| Crystal | Space group | Case | Theory | Remark | Result | experiment |
|---|---|---|---|---|---|---|
| CsRbH2Cl4 | I422, no. 97 | - | GGA-PBEsol | - | shear modulus (Hill average) 5.89 GPa; Young's modulus (Hill average) 15.40 GPa; elastic constant C11 20.76 GPa; elastic constant C12 12.60 GPa; elastic constant C13 8.62 GPa | - |
| Mg2Zn2S3Te | Amm2, no. 38 | -3.6% uniaxial strain along [010], other dimensions held | GGA-PBEsol | - | calculated smallest direct gap 1.074 eV | - |
| chalcopyrite InGaSb2 | - | - | r²SCAN | - | highest zone-centre vibration of the computed cell 212.6 cm⁻¹ | - |
| HfPtNiGa | P-6m2 | - | r²SCAN | - | formation energy -0.84 eV/atom | - |
| Ti2Pt2NiCuAl2 | P-4m2, no. 115 | at 2.5 GPa | r²SCAN | without LO-TO splitting | highest zone-center phonon 345 cm-1 | - |
| In3PS3 | Cm, no. 8 | - | AM05 | - | formation energy -0.43 eV/atom | - |
| MgBe2Te3 | Cc, no. 9 | - | GGA-PBEsol | - | volume 25.4 Å³/atom | - |
| Zn2HgSe2Te | Cm | - | LDA | - | volume 25.6 Å³/atom | - |
| Ca2Os2Ge2C | C2/m, no. 12 | - | GGA-PBEsol | - | lowest optical phonon at the zone centre (negative if imaginary) 104.1 cm⁻¹ | - |
| BaMgAsBr | P4/nmm, no. 129 | - | r²SCAN+SOC | - | hole mass (harmonic mean over directions) 1.011 m_e | - |
| face-centered tetragonal In | - | +2% uniaxial strain along [001], other dimensions held | BLYP | - | resistivity times mean free path, ρλ (in the basal plane) 8.938 10⁻¹⁶ Ω m²; resistivity times mean free path, ρλ (along c) 9.415 10⁻¹⁶ Ω m² | - |
| Zr2RuRh | Fm-3m, no. 225 | - | SG4 | - | elastic constant C44 60.93 GPa; Poisson's ratio (Hill average) 0.389; longitudinal speed of sound in a polycrystal 5.149 km/s; transverse speed of sound in a polycrystal 2.196 km/s; elastic Debye temperature 287.0 K | - |
| Hf2TiS3Se3 | R3, no. 146 | - | HSE | - | calculated smallest direct gap 1.567 eV | - |
| HfTiMnIr | P4mm, no. 99 | - | HSE | - | elastic constant C33 423.4 GPa; elastic constant C44 111.7 GPa; Poisson's ratio (Hill average) 0.253; longitudinal speed of sound in a polycrystal 5.424 km/s; transverse speed of sound in a polycrystal 3.117 km/s; elastic Debye temperature 417.1 K | - |
| scheelite-type ScVO4 | I41/a | +0.75% biaxial strain in the (001) plane | r²SCAN | - | static dielectric constant 22.8 | - |
| zincblende CdSe | - | -1% uniaxial strain along [110] | r²SCAN | - | calculated band gap 0.99 eV | unstrained CdSe (zinc blende, F-43m): band gap = 1.71 eV |
| Zr2TiAu | P4/mmm, no. 123 | +0.8% biaxial strain in the (100) plane | r²SCAN-L | - | calculated band gap 0.00 eV | - |
| Sr4Y3Sc5O16 | Pm | - | GGA-PBEsol | - | longitudinal speed of sound in a polycrystal 6.957 km/s; transverse speed of sound in a polycrystal 3.905 km/s; elastic Debye temperature 549.8 K | - |
| PdPt5Fe2 | I4/mmm, no. 139 | - | EAM (force field) | not the ground state | volume 13.9 Å³/atom | - |
| RhCu7 | P4/mmm, no. 123 | - | HSE12 | - | density of states within about 0.2 eV of the Fermi level 0.252 states/eV per atom | - |
| BaPt4In | F-43m, no. 216 | - | optB86b-vdW | - | volume 19.7 Å³/atom | - |
| Nb2C | P-3m1 | - | r²SCAN | - | lattice constant a 3.134 Å; lattice constant c 4.983 Å; density 7.753 g/cm³; mean distance to the nearest neighbour 2.197 Å; mean distance from Nb to its 3 nearest neighbours 2.197 Å | a = 3.128, c = 4.974 Å (Mo2C type, pseudohexagonal), density = 7.85 g/cm³ (Mo2C type, x-ray) |
| Mg7S2Se2Te3 | C2/m | - | GGA-PBEsol | - | lowest optical phonon at the zone centre (negative if imaginary) 55.37 cm⁻¹ | - |
| NaRhF6 | R-3 | - | LDA+U | - | magnetic moment 0.25 μB/atom | - |